the reaction cyclo[C(C(C)(CH2))CCHC(CH3)(O)CHCH]* + O* → cyclo[C(C(C)(CH2))CCC(CH3)(O)CHCH]* + OH* on Ru(10-11); optB88-vdW//rev-vdW-DF2 (remark: the same calculation in rev-vdW-DF2 missed its lab check; the barrier may be too low, as DFT didn't follow the whole path); activation energy Ea (reference: reactants adsorbed separately) 1.52 eV
cyclo[C(CH2CH3)(O)CHCHCHCHCH]* + O* → cyclo[C(CH2CH3)(O)CCHCHCHCH]* + OH* on Mo(321); optB88-vdW//rev-vdW-DF2 (remark: the same calculation in rev-vdW-DF2 missed its lab check); activation energy Ea (reference: reactants adsorbed separately) 1.56 eV